Computed values

Formula & Symmetry & Theory & Remark & Energy of formation [eV per atom] \\
\hline
hexagonal cesium silver telluride (Cs3AgTe) & P63/m & HSE06 hybrid DFT & - & -0.64 \\
rhombohedral lanthanum gallium selenide (LaGaSe2) & R-3m & SCAN & doubtful: it includes the strain energy of another functional's geometry & -1.42 \\
tetragonal indium gold antimonide (In3AuSb4) & I-42m & MS-PBEl & - & -0.03 \\
orthorhombic copper tin antimonide (CuSnSb2) & Cmmm & PET-MAD-S 1.6 (machine-learned potential) & - & 0.19 \\
hexagonal yttrium tantalum nitride (YTaN2) & P63/mmc & AM05 & - & -1.54 \\
monoclinic MgCdZn2Se2S2 & C2 & vdW-DF2 & - & -0.99 \\
monoclinic TaTiHf3NbSi4 & Pm & DFT (PBEsol) & - & -0.84 \\
Sr6Sb2AsBr3 & C2/m & PET-OMat-S+D3(BJ) (machine-learned potential) & - & -1.61 \\
trigonal SnGe12Si3 & P3m1 & DFT (PBEsol) & - & 0.04 \\
hexagonal hafnium niobium phosphide (HfNbP) & P-62m & DFT-LDA & - & -1.01 \\
HfMoSi2C4 & P3m1 & HSE06 hybrid DFT & - & 0.09 \\
trigonal Au2ZnGa2 intermetallic & P-3m1 & HSE06 hybrid DFT & - & -0.20 \\
LiScSTe & P3m1 & MACE-MPA-0 (machine-learned potential) & - & -1.45 \\
rhombohedral ScZnAsO & R-3m & r²SCAN+D3(BJ) & - & -1.87 \\
tetragonal SrCaLa2Au intermetallic & P4/mmm & r2SCAN meta-GGA & - & -0.23 \\
RbCdYF6 & P312 & optB88-vdW & - & -3.39 \\
CuPd2In3 & P4/mmm & HSE06 hybrid DFT & - & -0.48 \\
Zr3S4Te2 & P3m1 & rVV10 & - & -1.41 \\
tetragonal Ta5MoPt2 intermetallic & P-4m2 & PET-MAD-S 1.6 (machine-learned potential) & - & -0.35 \\
cubic yttrium palladium phosphide (YPdP) & F-43m & DFT-LDA & - & -1.11 \\
LiGeF3 & R3m & DFT (PBEsol) & - & -2.45 \\
orthorhombic hafnium zirconium tin oxide (HfZrSn2O8) & Immm & r2SCAN meta-GGA & - & -2.79 \\
HgGa2SeTe3 & P1 & optPBE-vdW & - & -0.32 \\
tetragonal CuAl3As2Se2 & P-4m2 & DFT (PBEsol) & - & -0.51 \\